Simulation summary

Li2PbNSb (P4/mmm) by PBE => bulk modulus B_0 54 GPa